| formula | space group | theory | result |
|---|---|---|---|
| Pd2HfO5 | P-1 | DFT-r2SCAN | ρ 8.48 g/cm³; decomposition energy ΔE_d (compound minus competing phases) 87 meV per atom; cohesive energy E_c 5.25 eV per atom |
| U2Ir3Ga | Pbcm | DFT-r2SCAN | ρ 17.68 g/cm³; cohesive energy E_c 6.60 eV per atom; N(E_F) 0.821 per eV per atom |
| Nb2Cr4C3 | P-3m1 | DFT-r2SCAN | ρ 6.90 g/cm³; decomposition energy ΔE_d (compound minus competing phases) 218 meV per atom; cohesive energy E_c 5.59 eV per atom; N(E_F) 0.31 per eV per atom |
| ScGa2N3 | I4/mmm | DFT-r2SCAN | ρ 6.17 g/cm³; decomposition energy ΔE_d (compound minus competing phases) 359 meV per atom; cohesive energy E_c 4.82 eV per atom |
| LaMn3AlN4 | I41/a | DFT-r2SCAN | ρ 5.85 g/cm³; decomposition energy ΔE_d (compound minus competing phases) 47 meV per atom; cohesive energy E_c 5.03 eV per atom |
| Sr2NiGa5Si | Cmcm | DFT-r2SCAN | ρ 5.59 g/cm³; decomposition energy ΔE_d (compound minus competing phases) 71 meV per atom; cohesive energy E_c 3.48 eV per atom; N(E_F) 0.41 per eV per atom |
| BiAl2Se5 | C2/c | r²SCAN+rVV10 | ρ 4.79 g/cm³; decomposition energy ΔE_d (compound minus competing phases) 67 meV per atom; cohesive energy E_c 3.64 eV per atom |
| CdMoTe2 | Pm | r²SCAN+rVV10 | ρ 6.17 g/cm³; decomposition energy ΔE_d (compound minus competing phases) 101 meV per atom; cohesive energy E_c 3.37 eV per atom |